DFT results

amorphous SiO2 with 4.1 OH per nm², tris(tert-butoxy)(hydroxy)silane adsorbed, 1.45 nm² cell by transition-state theory on ωB97M-V//r2SCAN+rVV10 (remark: not checked against measurements; one patch of a glass that a learned potential made; the slab has a lower form) -> Arrhenius desorption activation energy of the intact molecule at 250 °C 1.47 eV, log10 of the rate coefficient for molecular desorption in s⁻¹ at 150 °C 2.2, log10 of the rate coefficient for molecular desorption in s⁻¹ at 250 °C 5.6, log10 of the rate coefficient for molecular desorption in s⁻¹ at 350 °C 7.8, log10 of the rate coefficient for molecular desorption in s⁻¹ at 450 °C 9.5